DFT results

| Crystal | Symmetry | Theory | Formation energy referenced to the P-3m1 phases of Fr3HCl2 and Fr3HBr2 [meV/atom] |
|---|---|---|---|
| Fr6H2BrCl3 | Cm | PBE0+SOC | 1.290 |